Computed values

formula, symmetry, case, functional, remark, result
"amorphous mixed oxide of indium, gallium and zinc in the atomic proportions 1:3:6", -, "O atom (neighbours Ga at 1.95 Å (which has 4 O), Zn at 2.02 Å (5 O), Zn at 2.11 Å (4 O), Zn at 2.24 Å (4 O); 1.94 Å from the defect) at an O vacancy holding one H (charge 0; as H on metal; the missing O was bonded to 1 Ga and 3 Zn; nearest metals Zn at 1.5 Å, Ga at 2.0 Å, Zn at 2.5 Å, Ga at 3.1 Å and Zn at 3.1 Å)", HSE06 on r2SCAN geometries, not checked against measurements; a learned potential made the glass; this form is never the stable one in HSE06, isotropic ¹⁷O hyperfine coupling -71.0 MHz; principal ¹⁷O hyperfine value (smallest in size) -47.0 MHz; principal ¹⁷O hyperfine value (middle in size) -48.0 MHz; principal ¹⁷O hyperfine value (largest in size) -119 MHz
near-interface O interstitial at Al2O3 on GaN(0001), -, "5.1 Å into a-Al2O3 from interface 2, N-face GaN(000-1)/a-Al2O3, bonded to 2 Al + 1 O for q = 0, to 3 Al for q = -2", HSE, one site in one model; this method missed its lab check, transition level above valence band of GaN (0/-2) 1.24 eV; transition level below conduction band of GaN (0/-2) 1.97 eV; transition level above valence band of amorphous Al2O3 (0/-2) 2.14 eV; transition level below conduction band of amorphous Al2O3 (0/-2) 3.30 eV
ordered Mg0.125Zn0.875Se, #216, "interstitial gold, ordered alloy, chemical potentials referenced to the elemental phases", r2SCAN with HSE06 band edges, a lower state may be missing; not checked against measurements, formation energy with Fermi level in mid gap 1.90 eV; most stable charge with Fermi level in mid gap 1 e
amorphous InGaO_x (In/Ga = 1/5), -, "O atom (bonded to 3 Ga; 3.16 Å from the defect) (the lower in coupling of 2 such) at interstitial H (charge -1; as a hydroxyl; nearest metals Ga at 2.3 Å, Ga at 2.8 Å, Ga at 2.8 Å, Ga at 2.8 Å and Ga at 3.2 Å)", HSE06 on r2SCAN geometries, "such values missed their lab check; a learned potential made the glass; the structure isn't a minimum in HSE06; metals trap two of the electrons, and in HSE06 such forms are almost never as stable as charge +1", quadrupole coupling C_Q of ¹⁷O 5.28 MHz
V_O defect in the interface region of a-HfO2 on a-Al2O3, -, "5.0 Å into the amorphous Al2O3 from interface 1, total charge +2, reaction: H in the O vacancy + H on a nearby anion → the vacancy + H2", HISS, one path at one site in one model; the vacancy has moved by the end; not checked against measurements, reverse barrier 0.35 eV; reaction energy (final less initial state) 0.90 eV
bixbyite In2O3, #206, "defect pair of interstitial fluorine and a gallium-for-indium substitution, ground-state configuration in each charge state", DD-r2SCAN, not checked against measurements, transition level above valence band (0/-1) 1.72 eV; pressure coefficient of the transition level's height above the valence band (0/-1) -8 meV/GPa; pressure coefficient of the transition level's depth below the conduction band (0/-1) 44 meV/GPa
GaN, -, "defect pair of a phosphorus-for-nitrogen substitution and an iron-for-gallium substitution, charge 0, spin 5/2, about C3v symmetry, nucleus: N with 3 Ga at 1.94 Å and 1 Fe at 1.95 Å, 1.95 Å from the atom with the most spin, mean of 3 alike", HSE, -, isotropic ¹⁴N hyperfine coupling a 4.33 MHz; axial ¹⁴N hyperfine coupling b (A∥ = a + 2b) 0.88 MHz; quadrupole coupling eQVzz/h of ¹⁴N -1.18 MHz; field-gradient asymmetry η 0.27; net spin on the atom (in its Voronoi cell) 0.164 electrons; net s spin on the atom (in its PAW sphere) 0.008 electrons
aqueous equilibrium [Ce(H2O)8]³⁺ + C8H4O4²⁻ ⇌ [Ce(C8H4O4)(H2O)8]⁺, -, "ligand, in any protonation state: phthalate", LC-ωPBE-D3(BJ)/SMD//B3LYP-D4 with no outer waters, the same calculation in ωB97M-V/SMD missed its lab check; the method's mean absolute error on like measurements is 10.4 log units, log10 of the binding constant at 25 °C 10.4